Calculated properties

Calculations on As_S (site 3 of 6) in monoclinic Ge3Bi2S6 (space group #8) (1-in-18 replacement) with DFT-LDA (remark: doubtful: it includes the strain energy of another functional's geometry) yield an energy of substitution of 0.51 eV.
With r²SCAN, we obtain for Ti_Zr in cubic ScZrGa4 (space group #216) (1-in-4 replacement) an energy of substitution of 0.71 eV.
Calculations on Pt_Pd in tetragonal SrMgPdSi2 (space group #119) (1-in-5 replacement) with r2SCAN+rVV10 yield an energy of substitution of -0.49 eV.
Calculations on Pt substituting for Ni (site 4 of 4) in Ni9Sn2Sb (space group P4/mmm) (1 in 36) with GGA-PBEsol yield an energy of substitution of -0.10 eV.
Calculations on C_N (site 7 of 8) in monoclinic ordered In0.125Ga0.875N (space group #6) (1-in-16 replacement) with MACE-MPA-0 (machine-learned potential) yield an energy of substitution of 2.53 eV.
Calculations on Ge_Si in trigonal Sc6PdSi2 (space group #157) (1-in-6 replacement) with PET-OMat-S (machine-learned potential) (remark: doubtful: the cells may differ in a second way, such as a distortion that only some of them made, so their differences needn't come from the stated change) yield an energy of substitution of -0.20 eV.
Calculations on Rb substituting for Sr in Sr2AlNbO6 (space group Fm-3m) (1 in 8) with rMS-RPBEl (remark: doubtful: it includes the strain energy of another functional's geometry) yield an energy of substitution of 5.08 eV.
Calculations on In_Ge in orthorhombic Hf2TiGeO8 (space group #65) (1-in-4 replacement) with optPBE-vdW (remark: doubtful: it includes the strain energy of another functional's geometry) yield an energy of substitution of 1.30 eV.
Calculations on Ba_Sr (site 1 of 2) in trigonal LiSr3Ru2O9 (space group #147) (1-in-9 replacement) with r²SCAN (remark: doubtful: the cell's symmetry or starting geometry may have kept it from a lower structure) yield an energy of substitution of 0.09 eV.
With r²SCAN, we obtain for Pt substituting for Pd in PdTl2 (space group I4/mcm) (1 in 8) an energy of substitution of 0.19 eV.
With HSE, we obtain for Ca substituting for K in KLaO2 (space group P63/mmc) (1 in 8) (remark: doubtful: it includes the strain energy of another functional's geometry) an energy of substitution of 0.83 eV.
Calculations on Ca_Mg (next to 1 Mg, 9 Ni, 3 Rh and 3 Y) in monoclinic Mg3YRhNi7 (space group #8) (1-in-9 replacement) with GGA-PBEsol yield an energy of substitution of 0.09 eV.